Formula & Symmetry & System & Functional & Calculated VBM–CBM gap [eV] & experiment \\
\hline
InSbSe & Pm & - & HSE06 & 1.4 & - \\
V$_2$TiS$_7$ & Pmmn, orthorhombic & - & r2SCAN+rVV10 & 0.0 & - \\
EuPtTiTe5 & C2/m & - & r2SCAN & 0.0 & - \\
Zr$_3$InF$_{13}$ & P-3m1, trigonal & - & r2SCAN+rVV10 & 3.6 & - \\
Co$_4$Nb$_5$Ge & P1, triclinic & - & r2SCAN & 0.0 & - \\
Au5Ge2As3 & P-1 & - & r2SCAN+rVV10 & 0.0 & - \\
CdBaPF & R-3m, rhombohedral & - & HSE06 & 1.9 & - \\
AgHg6InSi4O4F24 & P1 & - & HSE06 & 1.7 & - \\
ZrSe2S & P21/m & - & G0W0 with spin-orbit coupling & 1.5 & - \\
TiGeMoO$_6$ & P-1, triclinic & - & HSE06 & 1.3 & - \\
lithium iron dioxide (LiFeO$_2$) & P4$_1$2$_1$2, tetragonal & - & r2SCAN+U & 3.5 & - \\
SnAu$_2$Cs$_2$ & I4$_1$/amd, tetragonal & - & HSE06 & 0.8 & - \\
AgAs15O40 & C2 & start: HSE06 & GW (G0W0@HSE06) & 3.5 & - \\
PtAlNbO6 & Pnc2 & - & r2SCAN & 1.6 & - \\
MnGaAs$_2$O$_8$ & C2, monoclinic & - & HSE06 & 3.7 & - \\
WRuNbTe$_6$ & P-1, triclinic & - & r2SCAN+rVV10 & 0.0 & - \\
NbTaO$_5$ & Pmc2$_1$, orthorhombic & - & r2SCAN+rVV10 & 2.3 & - \\
MoY$_3$N$_5$ & Pnma, orthorhombic & - & r2SCAN & 1.5 & - \\
Ti$_2$NaGe$_2$NOF$_{18}$ & P-1, triclinic & - & HSE06 & 5.4 & - \\
beryllium difluoride (BeF$_2$) & C2/c, monoclinic & - & r2SCAN0 & 12.2 & - \\
orthorhombic bismuth triselenide & Pnma, orthorhombic & - & G0W0 with spin-orbit coupling & 1.1 & Bi2Se3 (tetradymite, R-3m): band gap 0.27 eV (298 K) \\
Pd$_3$C$_2$ & R-3m, rhombohedral & - & r2SCAN & 0.0 & - \\
B$_{13}$O$_6$S$_9$ & P3, trigonal & - & HSE06 & 4.0 & - \\
GeTcO$_4$ & P2$_1$/c, monoclinic & - & HSE06 & 2.5 & - \\